Simulation summary

HSE06 on r2SCAN geometries run on low-density amorphous InGaZnO4 (5.24 g/cm³), O atom (bonded to 1 In, 1 Ga and 1 Zn; 2.53 Å from the defect) at an O vacancy (charge 0; the missing O was bonded to 2 Ga and 1 Zn; nearest metals Zn at 1.4 Å, Ga at 1.7 Å, Ga at 2.8 Å, Ga at 3.6 Å and In at 3.7 Å) (remark: such values missed their lab check; a learned potential made the glass) finished: ¹⁷O QCC (C_Q) = 6.90 MHz